{"compound": "tetragonal Zr4HfScGe4", "space_group": "P4/m", "method": "r2SCAN, for the best-conducting or the mean polarisation", "remark": "above a zero of ε1 at 0.86 eV that is too damped to count", "lowest plasmon excitation energy (polarization-averaged or polarized along the best-conducting direction) [eV]": 17.41}
{"compound": "Na3Cd11", "space_group": "Immm", "system": "wavelength: 950, thickness: 10", "method": "r2SCAN+rVV10, for the best-conducting or the mean polarisation", "lowest plasmon excitation energy (polarization-averaged or polarized along the best-conducting direction) [eV]": 8.08}
{"compound": "orthorhombic La2GeSi2", "space_group": "Cmcm", "method": "r2SCAN, for the best-conducting or the mean polarisation", "remark": "above a zero of ε1 at 0.92 eV that is too damped to count", "lowest plasmon excitation energy (polarization-averaged or polarized along the best-conducting direction) [eV]": 14.26}
{"compound": "cubic AlFeNb6", "space_group": "Pm-3", "method": "r2SCAN, for the best-conducting or the mean polarisation", "lowest plasmon excitation energy (polarization-averaged or polarized along the best-conducting direction) [eV]": 19.74}